According to PET-OMat-S (machine-learned potential), GeSiO4 in Cmmm, #65 (biaxially strained by +2% in the (001) plane) has a volume of 9.1 Å³ per atom.
According to rVV10, TiSnS2Se2 in P3m1, #156 has a density of states within about 0.2 eV of the Fermi level of 0.527 states/eV per atom.